Calculated properties

r²SCAN ΔSCF run on amorphous indium zinc oxide with an atomic In:Zn ratio of 1:1, O atom (neighbours Zn at 2.02 Å (which has 4 O), In at 2.18 Å (6 O), In at 2.19 Å (5 O), In at 2.23 Å (6 O); 2.67 Å from the defect) at interstitial H (charge -1; as H on metal; nearest metals Zn at 1.7 Å, Zn at 1.8 Å, In at 2.2 Å, Zn at 3.3 Å and Zn at 3.3 Å) (remark: not checked against measurements; a learned potential made the glass; usually not the lowest form at this charge; includes a lasting rearrangement of the glass; without the cell's charged background, about 0.2 eV higher per unit of positive charge) finished: XPS chemical shift ΔEb of the O 1s level relative to its mean in the defect-free film = -0.53 eV
r²SCAN molecular dynamics run on rearranged form of amorphous SiO2 with F, one impact of a neutral 50 eV Ar atom, incident along the normal, aimed at a point 0.1 Å from the middle of the widest gap between the top atoms, on a line that passes 1.84 Å from F 0.5 Å below the top and 1.56 Å from O 1.2 Å below the top, slab at 0 K, depths below the host's highest atom, negative above it (remark: one trajectory, not a mean; a learned potential made the glass) finished: projectile KE after 254.1 fs = 0.05 eV